Calculated properties

Q: What does CHGNet 0.3.0 (machine-learned potential) give for the (110) facet of Al3Co [P4/mmm] (7.8 Å film)?
A: The E_surf is 0.9 J/m^2.

Task: estimate the PET-OMat-S (machine-learned potential) result for the (010) surface of NbW2 [Fmmm] (9.1 Å film).
Answer: E_surf 2.9 J/m^2

Q: What does DFT-PBE give for the (100) facet of InN3Sc2 [C2/m] (9.5 Å film) (remark: doubtful: it includes the strain energy of another functional's geometry)?
A: The E_surf is 2.1 J/m^2.

Q: What does DFT-PBE give for the (10-10) facet of IrMn3 [P6_3/mmc] (8.8 Å film) (remark: doubtful: it includes the strain energy of another functional's geometry)?
A: The E_surf is 2.7 J/m^2.